Simulation summary

Y3Sc4GaN8 in Pmmm, #47, uniaxial [100] strain of +1% by HSE06+D3(BJ)-ATM -> calculated band gap 1.13 eV